Calculated properties

bare θ-TaN(0001), ending in Ta, surface Ta atom (bonded to H and 3 N, and to O of the adsorbate; level with the adsorbate-free surface's top heavy atom) beside reacted acetic acid (split into C2H3O (on Ta), O (on Ta) and H (on Ta)), adsorption density 1.12 nm⁻² | r2SCAN ΔSCF on r2SCAN+rVV10 geometries (remark: its lab check passed, but had no case like this; the surface is metastable, as it has a lower form; its calibration, in a metal, may not carry over; other products may be lower) | Ta 4f7/2 core-level binding energy relative to EF (calibrated against one experimental peak) 23.14 eV
gaseous SnMe3(NMe2), name: (dimethylamido)trimethyltin | binary-encounter-Bethe (BEB) theory on G0W0 levels//ωB97X-D3(BJ) (remark: not checked against measurements) | electron kinetic energy at the ionisation cross-section peak (E_peak) 69 eV
amorphous Sc2O3, one triplet O2 molecule | transition-state theory on r2SCAN on r2SCAN+rVV10 geometries (remark: not checked against measurements; a learned potential made the glass; the search can miss sites where the gas takes an electron or reacts; for the intact gas, which may also react with the glass; may be too low, as a cell with no path isn't counted; uncertain by an order of magnitude or more; a real film may be far more permeable; in some cells what the saddle joins is unconfirmed, or the gas is partly an ion, which semilocal DFT favours, or some of the gas's spin passes to the glass, or a lower path may be missing, or the top is approximate, as no saddle converged, or one of the path's saddles is unconfirmed, so the barrier may be too low) | decadic logarithm of the gas permeability coefficient in mol/(m s Pa), low-concentration limit, 25 °C, median of 4 model cells -86.9 | decadic logarithm of the gas permeability coefficient in mol/(m s Pa), low-concentration limit, 200 °C, median of 4 model cells -60.7 | decadic logarithm of the gas permeability coefficient in mol/(m s Pa), low-concentration limit, 400 °C, median of 4 model cells -47.4
MgF₂ (bulk) [P42/mnm], etch reaction MgF2(s) + Hdmae(g) → MgF(dmae)(g) + HF(g) (dmae = 2-dimethylaminoethoxide) | ωB97M-V//r2SCAN+rVV10 (remark: only r2SCAN+rVV10 has a lab check's verdict) | net reaction energy per atom removed 4.02 eV
GaN(0001) at an Cl coverage of 3/4 relative to the outermost Ga atoms, one impact of a neutral 50 eV Ar atom, normal-incidence trajectory aimed 0.1 Å off the highest atom (Cl), 0.13 Å from Cl at height 2.1 Å above the top and 0.40 Å from top-level Ga, slab at 0 K, depths from the highest host atom, positive downward | r2SCAN molecular dynamics (remark: one trajectory, not a mean) | depth of the projectile at t = 0.8 fs -5.77 Å | depth of the projectile at t = 5 fs -5.12 Å | depth of the projectile at t = 9.2 fs -4.47 Å | depth of the projectile at t = 13.5 fs -3.83 Å | depth of the projectile at t = 18.8 fs -3.21 Å | depth of the projectile at t = 20.1 fs -3.12 Å
freestanding Hf₀.₅Zr₀.₅O₂ membrane with (001) faces and 6 cation layers, derived from the monoclinic P21/c polymorph, 2×1 cell with Hf and Zr in alternating planes, unpassivated surfaces, 2 Dy replacing Hf and 1 O vacancy per 53-Å² cell, dopants in cation layer 2 counted from the side with the lower vacuum level before doping | one-shot HSE06 on r2SCAN+rVV10 orbitals and geometries (remark: not checked against measurements) | E_sol per Dy (bixbyite Dy₂O₃ → monoclinic HfO₂) 0.456 eV per Dy
bare buckled-dimer Ge(100)-p(2×2) surface, band of the rock of CH3 bonded to N (the highest in wavenumber of 4 such; one mode per cell) at the reacting site after the step SiMe3(NMe2) → SiMe3* + NMe2*, supercell cross-section 1.3 nm² | r2SCAN+rVV10 (remark: the product may have lower forms) | band position (harmonic approximation) 1251 cm^-1
GaAs (gallium arsenide), Ga_{As}-N_{As} pair, charge 0, Cs symmetry, local vibrational mode: the 2nd highest of 3 | HSE06 at r2SCAN's lattice (remark: the ground state's spin is unsure; another spin is lower in r2SCAN) | harmonic frequency calculated in the 64-atom host supercell with one k-point 445 cm^-1
gaseous BiS, name: bismuth monosulfide | G0W0@ωB97X-D3(BJ)//ωB97X-D3(BJ) (remark: not checked against measurements) | ionization energy of occupied level 1, counted from the highest, degenerate levels grouped 7.4 eV | ionization energy of occupied level 2, counted from the highest, degenerate levels grouped 9.3 eV | ionization energy of occupied level 3, counted from the highest, degenerate levels grouped 9.8 eV | ionization energy of occupied level 4, counted from the highest, degenerate levels grouped 10.2 eV | ionization energy of occupied level 5, counted from the highest, degenerate levels grouped 10.5 eV | ionization energy of occupied level 6, counted from the highest, degenerate levels grouped 10.7 eV
Ga-Zn-O in the amorphous phase (Ga:Zn at. ratio 2:1), O atom (bonded to 2 Ga and 1 Zn at 1.81 to 2.04 Å), no defects, quench #7 | HSE06 on r2SCAN geometries (remark: such values missed their lab check; a learned potential made the glass) | ¹⁷O QCC (C_Q) 5.73 MHz
added V atom in a-Ni₅₀Ta₅₀, geometry-optimized from the largest cavities, site average | RPBE on r2SCAN geometries (remark: the same calculation in r2SCAN missed its lab check; a learned potential made the glass; single hops understate the barrier to diffusion) | minimum migration energy for one hop 1.13 eV
α-alumina, C_{O}-Hᵢ pair, μ_tot(q = +3) = 0 μB, μ_tot(q = +2) = 1 μB, q = +2 in a metastable atomic configuration | r²SCAN (remark: it has rearranged away from the named sites; one charge is never the lowest (negative U); such values missed their lab check) | relaxation energy in charge state +3, from the equilibrium geometry of charge state +2 2.61 eV | relaxation energy in charge state +2, from the equilibrium geometry of charge state +3 4.16 eV